Formula, Symmetry, Theory, Result
IrO₅P, C2/c, r²SCAN, "plasma frequency ωp 2.78 eV; Fermi-surface rms average of vF 3.98 ×10⁵ m/s; product of resistivity and mean free path 27.5 ×10⁻¹⁶ Ω m²; ħω_p,min 1.23 eV; largest principal value of ωp 4.43 eV; product of bulk resistivity and mean free path (ρ0λ) along the optimal axis 12.2 ×10⁻¹⁶ Ω m²"
PtPdP, Pnma, r²SCAN, "plasma frequency ωp 3.37 eV; Fermi-surface rms average of vF 4.40 ×10⁵ m/s; product of resistivity and mean free path 20.3 ×10⁻¹⁶ Ω m²; ħω_p,min 3.32 eV; largest principal value of ωp 3.42 eV; product of bulk resistivity and mean free path (ρ0λ) along the optimal axis 19.6 ×10⁻¹⁶ Ω m²"
ZnNiCa, Imma, r²SCAN, "plasma frequency ωp 4.50 eV; Fermi-surface rms average of vF 4.77 ×10⁵ m/s; product of resistivity and mean free path 12.5 ×10⁻¹⁶ Ω m²; ħω_p,min 3.86 eV; largest principal value of ωp 4.82 eV; product of bulk resistivity and mean free path (ρ0λ) along the optimal axis 10.9 ×10⁻¹⁶ Ω m²"
Al₂Pd₅Pu, I4/mmm, r²SCAN, "plasma frequency ωp 3.53 eV; Fermi-surface rms average of vF 5.42 ×10⁵ m/s; product of resistivity and mean free path 22.7 ×10⁻¹⁶ Ω m²; ħω_p,min 2.64 eV; largest principal value of ωp 3.89 eV; product of bulk resistivity and mean free path (ρ0λ) along the optimal axis 18.3 ×10⁻¹⁶ Ω m²"
Al₆Hf₂Ge, C2/m, r²SCAN, "plasma frequency ωp 4.60 eV; Fermi-surface rms average of vF 5.70 ×10⁵ m/s; product of resistivity and mean free path 14.4 ×10⁻¹⁶ Ω m²; ħω_p,min 3.73 eV; largest principal value of ωp 5.10 eV; product of bulk resistivity and mean free path (ρ0λ) along the optimal axis 11.8 ×10⁻¹⁶ Ω m²"
Ni₂AgS₃, P3̄m1, r²SCAN, "plasma frequency ωp 0.60 eV; Fermi-surface rms average of vF 2.37 ×10⁵ m/s; product of resistivity and mean free path 358 ×10⁻¹⁶ Ω m²; ħω_p,min 0.37 eV; largest principal value of ωp 0.68 eV; product of bulk resistivity and mean free path (ρ0λ) along the optimal axis 285 ×10⁻¹⁶ Ω m²"
CuPdMg₄La₂, Amm2, r²SCAN, "plasma frequency ωp 3.04 eV; Fermi-surface rms average of vF 4.21 ×10⁵ m/s; product of resistivity and mean free path 23.9 ×10⁻¹⁶ Ω m²; ħω_p,min 2.45 eV; largest principal value of ωp 3.90 eV; product of bulk resistivity and mean free path (ρ0λ) along the optimal axis 15.2 ×10⁻¹⁶ Ω m²"
La2Cu2In, P4/mbm, r²SCAN, "plasma frequency ωp 3.30 eV; Fermi-surface rms average of vF 3.81 ×10⁵ m/s; product of resistivity and mean free path 18.3 ×10⁻¹⁶ Ω m²; ħω_p,min 2.96 eV; largest principal value of ωp 3.89 eV; product of bulk resistivity and mean free path (ρ0λ) along the optimal axis 13.8 ×10⁻¹⁶ Ω m²"
Zn₉CuNi₂, P1̄, r²SCAN, "plasma frequency ωp 6.16 eV; Fermi-surface rms average of vF 8.72 ×10⁵ m/s; product of resistivity and mean free path 12.0 ×10⁻¹⁶ Ω m²; ħω_p,min 5.82 eV; largest principal value of ωp 6.68 eV; product of bulk resistivity and mean free path (ρ0λ) along the optimal axis 10.6 ×10⁻¹⁶ Ω m²"
ZrCuBa₂Te₅, Cmc2₁, r2SCAN+rVV10, "plasma frequency ωp 1.54 eV; Fermi-surface rms average of vF 2.75 ×10⁵ m/s; product of resistivity and mean free path 60.0 ×10⁻¹⁶ Ω m²; ħω_p,min 0.93 eV; largest principal value of ωp 2.12 eV; product of bulk resistivity and mean free path (ρ0λ) along the optimal axis 34.1 ×10⁻¹⁶ Ω m²"
AuCu₃Sr₄, Pmm2, r²SCAN, "plasma frequency ωp 3.96 eV; Fermi-surface rms average of vF 5.49 ×10⁵ m/s; product of resistivity and mean free path 18.9 ×10⁻¹⁶ Ω m²; ħω_p,min 2.94 eV; largest principal value of ωp 4.73 eV; product of bulk resistivity and mean free path (ρ0λ) along the optimal axis 14.2 ×10⁻¹⁶ Ω m²"
TlAg2F6, P21/c, r²SCAN, "plasma frequency ωp 0.68 eV; Fermi-surface rms average of vF 1.14 ×10⁵ m/s; product of resistivity and mean free path 127 ×10⁻¹⁶ Ω m²; ħω_p,min 0.27 eV; largest principal value of ωp 0.95 eV; product of bulk resistivity and mean free path (ρ0λ) along the optimal axis 66.8 ×10⁻¹⁶ Ω m²"
RuTa₃Zr₂, P6₃/mmc, r²SCAN, "plasma frequency ωp 3.11 eV; Fermi-surface rms average of vF 3.82 ×10⁵ m/s; product of resistivity and mean free path 20.7 ×10⁻¹⁶ Ω m²; ħω_p,min 2.65 eV; largest principal value of ωp 3.32 eV; product of bulk resistivity and mean free path (ρ0λ) along the optimal axis 19.0 ×10⁻¹⁶ Ω m²"
Ti2SbP, R3m, r²SCAN, "plasma frequency ωp 1.21 eV; Fermi-surface rms average of vF 2.55 ×10⁵ m/s; product of resistivity and mean free path 91.3 ×10⁻¹⁶ Ω m²; ħω_p,min 1.11 eV; largest principal value of ωp 1.25 eV; product of bulk resistivity and mean free path (ρ0λ) along the optimal axis 83.4 ×10⁻¹⁶ Ω m²"
Sc₅Sb, Cmmm, r²SCAN, "plasma frequency ωp 2.40 eV; Fermi-surface rms average of vF 2.38 ×10⁵ m/s; product of resistivity and mean free path 22.2 ×10⁻¹⁶ Ω m²; ħω_p,min 2.37 eV; largest principal value of ωp 2.45 eV; product of bulk resistivity and mean free path (ρ0λ) along the optimal axis 20.1 ×10⁻¹⁶ Ω m²"
Al₃Ga₇Ag, P3m1, r²SCAN, "plasma frequency ωp 5.93 eV; Fermi-surface rms average of vF 8.87 ×10⁵ m/s; product of resistivity and mean free path 13.6 ×10⁻¹⁶ Ω m²; ħω_p,min 5.14 eV; largest principal value of ωp 6.29 eV; product of bulk resistivity and mean free path (ρ0λ) along the optimal axis 12.0 ×10⁻¹⁶ Ω m²"
Sc7Fe2Se2, Imm2, r²SCAN, "plasma frequency ωp 0.64 eV; Fermi-surface rms average of vF 0.98 ×10⁵ m/s; product of resistivity and mean free path 136 ×10⁻¹⁶ Ω m²; ħω_p,min 0.40 eV; largest principal value of ωp 0.78 eV; product of bulk resistivity and mean free path (ρ0λ) along the optimal axis 102 ×10⁻¹⁶ Ω m²"
Gd₇O₁₂, R3̄, r²SCAN, "plasma frequency ωp 1.06 eV; Fermi-surface rms average of vF 1.09 ×10⁵ m/s; product of resistivity and mean free path 51.3 ×10⁻¹⁶ Ω m²; ħω_p,min 1.06 eV; largest principal value of ωp 1.06 eV; product of bulk resistivity and mean free path (ρ0λ) along the optimal axis 50.8 ×10⁻¹⁶ Ω m²"
In₄Ag₃Cu₂, C2/m, r²SCAN, "plasma frequency ωp 6.42 eV; Fermi-surface rms average of vF 10.4 ×10⁵ m/s; product of resistivity and mean free path 13.0 ×10⁻¹⁶ Ω m²; ħω_p,min 5.45 eV; largest principal value of ωp 7.06 eV; product of bulk resistivity and mean free path (ρ0λ) along the optimal axis 11.5 ×10⁻¹⁶ Ω m²"
Sn₄Pt₃MnBa₂, P4̄m2, r²SCAN, "plasma frequency ωp 3.79 eV; Fermi-surface rms average of vF 5.45 ×10⁵ m/s; product of resistivity and mean free path 19.4 ×10⁻¹⁶ Ω m²; ħω_p,min 2.35 eV; largest principal value of ωp 4.34 eV; product of bulk resistivity and mean free path (ρ0λ) along the optimal axis 14.8 ×10⁻¹⁶ Ω m²"
La6GaAl2, Immm, r²SCAN, "plasma frequency ωp 1.65 eV; Fermi-surface rms average of vF 1.70 ×10⁵ m/s; product of resistivity and mean free path 33.7 ×10⁻¹⁶ Ω m²; ħω_p,min 1.42 eV; largest principal value of ωp 1.78 eV; product of bulk resistivity and mean free path (ρ0λ) along the optimal axis 30.3 ×10⁻¹⁶ Ω m²"
Pd₅CoSe₁₂, C2/m, r2SCAN+rVV10, "plasma frequency ωp 2.06 eV; Fermi-surface rms average of vF 4.53 ×10⁵ m/s; product of resistivity and mean free path 54.8 ×10⁻¹⁶ Ω m²; ħω_p,min 1.83 eV; largest principal value of ωp 2.16 eV; product of bulk resistivity and mean free path (ρ0λ) along the optimal axis 50.0 ×10⁻¹⁶ Ω m²"
Y3NiRh2, P4/mmm, r²SCAN, "plasma frequency ωp 4.53 eV; Fermi-surface rms average of vF 5.44 ×10⁵ m/s; product of resistivity and mean free path 14.3 ×10⁻¹⁶ Ω m²; ħω_p,min 4.05 eV; largest principal value of ωp 5.37 eV; product of bulk resistivity and mean free path (ρ0λ) along the optimal axis 11.8 ×10⁻¹⁶ Ω m²"
Bi₄ScY₂La, P2/m, r2SCAN+rVV10, "plasma frequency ωp 1.80 eV; Fermi-surface rms average of vF 5.66 ×10⁵ m/s; product of resistivity and mean free path 89.4 ×10⁻¹⁶ Ω m²; ħω_p,min 1.71 eV; largest principal value of ωp 1.95 eV; product of bulk resistivity and mean free path (ρ0λ) along the optimal axis 77.1 ×10⁻¹⁶ Ω m²"
Cu₃Ba₃Si₂, R3̄m, r²SCAN, "plasma frequency ωp 3.08 eV; Fermi-surface rms average of vF 4.61 ×10⁵ m/s; product of resistivity and mean free path 25.5 ×10⁻¹⁶ Ω m²; ħω_p,min 2.91 eV; largest principal value of ωp 3.40 eV; product of bulk resistivity and mean free path (ρ0λ) along the optimal axis 20.8 ×10⁻¹⁶ Ω m²"
NaCl-type gallium telluride, -, r²SCAN, plasma frequency ωp 7.64 eV; Fermi-surface rms average of vF 12.4 ×10⁵ m/s; product of resistivity and mean free path 10.5 ×10⁻¹⁶ Ω m²
NiZrSi, Pnma, r²SCAN, "plasma frequency ωp 1.19 eV; Fermi-surface rms average of vF 2.44 ×10⁵ m/s; product of resistivity and mean free path 93.9 ×10⁻¹⁶ Ω m²; ħω_p,min 1.03 eV; largest principal value of ωp 1.31 eV; product of bulk resistivity and mean free path (ρ0λ) along the optimal axis 76.4 ×10⁻¹⁶ Ω m²"
Ga₅RuCo₄, P4/mmm, r²SCAN, "plasma frequency ωp 3.47 eV; Fermi-surface rms average of vF 4.67 ×10⁵ m/s; product of resistivity and mean free path 20.6 ×10⁻¹⁶ Ω m²; ħω_p,min 2.92 eV; largest principal value of ωp 3.71 eV; product of bulk resistivity and mean free path (ρ0λ) along the optimal axis 17.8 ×10⁻¹⁶ Ω m²"
Zr2TaMo3, R-3m, r²SCAN, "plasma frequency ωp 4.53 eV; Fermi-surface rms average of vF 4.91 ×10⁵ m/s; product of resistivity and mean free path 13.0 ×10⁻¹⁶ Ω m²; ħω_p,min 4.00 eV; largest principal value of ωp 4.78 eV; product of bulk resistivity and mean free path (ρ0λ) along the optimal axis 11.9 ×10⁻¹⁶ Ω m²"
Co₂Te₃Se, C2/m, r2SCAN+rVV10, "plasma frequency ωp 3.83 eV; Fermi-surface rms average of vF 4.99 ×10⁵ m/s; product of resistivity and mean free path 17.7 ×10⁻¹⁶ Ω m²; ħω_p,min 2.71 eV; largest principal value of ωp 4.61 eV; product of bulk resistivity and mean free path (ρ0λ) along the optimal axis 12.0 ×10⁻¹⁶ Ω m²"
YSr₂S₃, Fddd, r2SCAN+rVV10, "plasma frequency ωp 3.46 eV; Fermi-surface rms average of vF 6.30 ×10⁵ m/s; product of resistivity and mean free path 26.7 ×10⁻¹⁶ Ω m²; ħω_p,min 3.28 eV; largest principal value of ωp 3.57 eV; product of bulk resistivity and mean free path (ρ0λ) along the optimal axis 24.9 ×10⁻¹⁶ Ω m²"
Al₆Pd₅, Immm, r²SCAN, "plasma frequency ωp 5.51 eV; Fermi-surface rms average of vF 7.50 ×10⁵ m/s; product of resistivity and mean free path 12.9 ×10⁻¹⁶ Ω m²; ħω_p,min 4.79 eV; largest principal value of ωp 5.97 eV; product of bulk resistivity and mean free path (ρ0λ) along the optimal axis 11.1 ×10⁻¹⁶ Ω m²"